First-principles data

Fe4InGa (P-3m1), 1 + 1 superlattice by DFT-HSE06 → magnetic moment per atom 1.77 μB/atom
rhombohedral CsErS2 (#166) by DFT-PBEsol → magnetic moment per atom 0.75 μB/atom
Mn4Fe2AlGa (Pmmm), 1 + 1 superlattice by r2SCAN+SOC → magnetic moment per atom 1.79 μB/atom
orthorhombic CaUSi4 (#51), (2+2) SL by DFT-PBEsol (remark: not the ground state) → magnetic moment per atom 0.22 μB/atom
tetragonal ordered Fe2Rb0.5K0.5Se2 (#129), (2+2) SL by DFT-HSE06 → magnetic moment per atom 1.40 μB/atom
hexagonal LaCmCl6 (#174) by PBEsol+U → magnetic moment per atom 0.88 μB/atom
tetragonal InCrFBr2 (#123) by DFT-r2SCAN → magnetic moment per atom 0.80 μB/atom
tetragonal MnSnNi6 (#123), (1+1) SL by WC → magnetic moment per atom 0.59 μB/atom
hexagonal NpGa2 (#191) by r2SCAN-L → magnetic moment per atom 1.27 μB/atom
orthorhombic PtPdNiAl (#47) by HISS → magnetic moment per atom 0.23 μB/atom
monoclinic CoNiCuSn (#6), (2+2) SL by DFT-PBEsol → magnetic moment per atom 0.05 μB/atom
tetragonal USTe (#129) by AM05+U → magnetic moment per atom 0.67 μB/atom [experiment: USTe (PbCl2 type, Pnma): saturation moment per atom 0.23 μB]